Formula & Symmetry & Method & Result \\
\hline
YGeTe & #129 & r2SCAN+rVV10 & mass density 6.37 g cm⁻³; E$_{hull}$ (compound itself excluded from the hull) 133 meV/atom; E$_{coh}$ per atom 4.67 eV/atom; Fermi-level density of states 0.47 per eV per atom \\
Pd$_{2}$Y$_{3}$ & #148 & DFT (PBEsol) & mass density 6.74 g cm⁻³; Fermi-level density of states 1.07 per eV per atom \\
Hf$_{2}$CrRb$_{2}$O$_{6}$ & #12 & r2SCAN meta-GGA & formation energy from the elements -2.79 eV/atom \\
IrYSi & #62 & r2SCAN meta-GGA & bulk modulus K 152 GPa \\